Computed values

With r2SCAN+rVV10, we obtain for Ra2NBr in R-3m a shortest Ra–N distance of 2.87 Å and a shortest Ra–Br distance of 3.54 Å.